tetragonal ZrO<sub>2</sub>(001) surface, slab: large / the study of adsorption in HSE06+D4 (starting from r2SCAN's structures) / HSE06-D4 E<sub>ad</sub> of F: 1.36 eV
Al<sub>2</sub>InScO<sub>6</sub>(100) surface (space group No. 10) / the study of adsorption in HSE06+D4 (starting from r2SCAN's structures) / HSE06-D4 E<sub>ad</sub> of F: 1.66 eV
ZrHf<sub>3</sub>O<sub>8</sub>(001) surface (space group No. 121), slab: large / the study of adsorption in HSE06+D4 (starting from r2SCAN's structures) (remark: on one of two sides that nearly tie) / HSE06-D4 E<sub>ad</sub> of F: 1.30 eV
palmierite-type Ba3Nb2O8 (space group R-3m), (01-15) surface / the study of adsorption in HSE06+D4 (starting from r2SCAN's structures) / HSE06-D4 E<sub>ad</sub> of F: 0.93 eV
HfCdO<sub>3</sub>(0001) surface (space group No. 148) / the study of adsorption in HSE06+D4 (starting from r2SCAN's structures) / HSE06-D4 E<sub>ad</sub> of F: 2.28 eV
Lu<sub>2</sub>Ca<sub>3</sub>O<sub>6</sub>(0001) surface (space group No. 164) / the study of adsorption in HSE06+D4 (starting from r2SCAN's structures) / HSE06-D4 E<sub>ad</sub> of F: 2.23 eV
BaAl2HfO6 (space group P-1), (001) surface / the study of adsorption in HSE06+D4 (starting from r2SCAN's structures) / HSE06-D4 E<sub>ad</sub> of F: 2.35 eV
Hf<sub>2</sub>CdCaO<sub>6</sub>(0001) surface (space group No. 148) / the study of adsorption in HSE06+D4 (starting from r2SCAN's structures) / HSE06-D4 E<sub>ad</sub> of F: 2.26 eV